Computed values

Formula; Case; Functional; Remark; Result
H/Si(110) (initially one H atop each surface Si) with 9.6 × 10¹⁴ cm⁻² of the H replaced by F; recoil ejection of F from the surface, F atom 0.05 Å below the topmost atom, with 1 F-Si bond to the surface, 7.238 eV recoil along the outward surface normal, 1.25 nm² cell, 0 K, single trajectory; r2SCAN molecular dynamics; -; "rise of the F (at 6.52 fs) 0.54 Å; rise of the F (at 14.16 fs) 1.06 Å; rise of the F (at 23.58 fs) 1.58 Å; rise of the F (at 35.4 fs) 2.07 Å; rise of the F (at 49.9 fs) 2.54 Å; rise of the F (at 70.04 fs) 3.06 Å"
F/Ru(0001) at a coverage of 4.0 atoms/nm²; recoil ejection of F from the surface, F atom 0.01 Å below the topmost atom, with 3 F-Ru bonds to the surface, 4.32 eV recoil along the outward surface normal, 0.76 nm² cell, 0 K, single trajectory; r2SCAN molecular dynamics; the fragment may still share charge with the slab where its flight was stopped; "rise of the F (at 8.33 fs) 0.53 Å; rise of the F (at 18.15 fs) 1.06 Å; rise of the F (at 28.22 fs) 1.50 Å; rise of the F (at 43.21 fs) 2.03 Å; rise of the F (at 60.78 fs) 2.57 Å"
initially bare Al(111), then modified (added F: 29.0 per nm²); recoil ejection of F from the surface, kick along the outward normal to the F atom, which has 2 F-Al bonds to the surface and is outermost, 0.83 nm² cell at 0 K, one trajectory after a recoil of 10.41 eV; r2SCAN molecular dynamics; the fragment may still share charge with the slab where its flight was stopped; "rise of the F (at 5.35 fs) 0.54 Å; rise of the F (at 11.3 fs) 1.07 Å; rise of the F (at 16.98 fs) 1.51 Å; rise of the F (at 24.87 fs) 2.04 Å; rise of the F (at 34.03 fs) 2.57 Å; rise of the F (at 42.61 fs) 3.01 Å"
aminated monoclinic HfO2(001), with 3.8 bridging NH2 and 3.8 bridging OH per nm², then modified (added HF: 0.9 per nm²); recoil ejection of F from the surface, F atom 1.60 Å below the topmost atom, with 2 F-Hf bonds to the surface, 10.18 eV recoil along the outward surface normal, 1.06 nm² cell, 0 K, single trajectory; r2SCAN molecular dynamics; the fragment may still share charge with the slab where its flight was stopped; "rise of the F (at 42.93 fs) 3.57 Å; rise of the F (at 49.37 fs) 4.01 Å; rise of the F (at 57.42 fs) 4.54 Å; rise of the F (at 65.81 fs) 5.06 Å; rise of the F (at 74.47 fs) 5.58 Å"